Calculated properties

- Ni3Mo2O8(SeO3) (P-1): r2SCAN+U electron effective mass m* 9.70 m0
- Rb4MgBr6 (R-3c): r2SCAN+rVV10 electron effective mass m* 0.37 m0
- Na2BaThTe4 (P2/m): r2SCAN+rVV10 electron effective mass m* 0.70 m0
- C8H7F3O6PbS (P-1): r2SCAN+rVV10 electron effective mass m* 4.90 m0
- RbTbMo2O8 (P-3m1): r²SCAN electron effective mass m* 1.60 m0
- Na2Mg2AsP (P4mm): r²SCAN electron effective mass m* 0.23 m0
- NaPbF3 (R3c): r²SCAN electron effective mass m* 0.71 m0
- RbLiPuBr5 (C2/c): r2SCAN+rVV10 electron effective mass m* 25.00 m0
- AgS2 (Cc): r²SCAN electron effective mass m* 0.54 m0
- NbHBr6 (P-1): r2SCAN+rVV10 electron effective mass m* 2.40 m0
- K2Pt(CN)4Br2 (P21/c): r²SCAN electron effective mass m* 1.90 m0
- MgGa2Br8 (C2/m): r2SCAN+rVV10 electron effective mass m* 0.51 m0
- Tl2P2S6 (Immm): r²SCAN electron effective mass m* 1.10 m0
- Cu3Mg3(AsO4)4 (P21/c): r²SCAN electron effective mass m* 7.40 m0
- barium zinc oxysulfide (Cmcm): r²SCAN electron effective mass m* 0.44 m0
- YSbI6 (C2): r2SCAN+rVV10 electron effective mass m* 1.20 m0
- Ac2ZnCoO6 (Fm-3m): r2SCAN+U electron effective mass m* 0.68 m0
- Tl3NbS4 (I-43m): r2SCAN+rVV10 electron effective mass m* 1.70 m0
- Ce2H2I3Cl (P3m1): r2SCAN+rVV10 electron effective mass m* 50.00 m0
- PTeS3 (P21/c): r2SCAN+rVV10 electron effective mass m* 1.30 m0
- PbCo(SeO3)2 (Pna21): r2SCAN+U electron effective mass m* 4.10 m0
- Tl2Ca3O6 (Pbam): r²SCAN electron effective mass m* 0.35 m0
- Ag3BS3 (C2/c): r²SCAN electron effective mass m* 0.39 m0
- LiTlPaTe3 (P21/m): r2SCAN+rVV10 electron effective mass m* 7.40 m0